| compound | symmetry | theory | min. optical phonon freq. at Γ (imag. as negative) [cm-1] |
|---|---|---|---|
| YPdGa6 | P4/mmm | DFT-r2SCAN | 32.81 |